First-principles data

NiZrSi$_2$ (No. 123) / r²SCAN (remark: doubtful: it includes the strain energy of another functional's geometry) / formation enthalpy: -0.43 eV/atom
Zn$_6$SeTe$_5$ (No. 156), +1% uniaxial strain along [1-100] / HSE06@PBE / calculated E$_{gap}$: 1.50 eV